Simulation summary

formula  space group  case  theory  change in volume [%]
ordered Sn$_{0.25}$Si$_{0.25}$Ge$_{0.5}$  P3m1  P = 1.5 GPa  DFT-PBE  -2.479
O$_{4}$TaTi  P-4m2  P = 8 GPa  DFT-PBEsol  -3.775
Cu$_{3}$Ir$_{3}$V$_{2}$  P-4m2  P = 5 GPa  DFT-PBEsol  -1.877
HfSSe$_{3}$Sn  P3m1  P = 4.5 GPa  PBE+D3(BJ)  -9.225
ordered Cd$_{0.5}$Zn$_{0.5}$Te  P3m1  P = 1.5 GPa  DFT-PBEsol  -3.064
ordered CoGe$_{0.25}$Si$_{0.75}$  R3  P = 4 GPa  DFT (LDA)  -1.590
ordered Hf$_{0.8}$Zr$_{0.2}$N  R-3m  P = 9 GPa  DFT-PBEsol  -2.908
tetragonal bismuth iron oxide  -  P = 3 GPa  rev-vdW-DF2  -3.343